Simulation summary

Calculations on O on Nb(110) under -2% strain with r2SCAN (VASP) yield an adsorption energy of oxygen at a coverage of 1/4 ML of -5.01 eV, an E_ads(O) from 1/4 to 1/2 ML of -4.71 eV, a Φ(1/4 ML) − Φ(clean) of -0.07 eV and a frequency of the oxygen vibration normal to the surface at 1/4 ML coverage of 491 1/cm.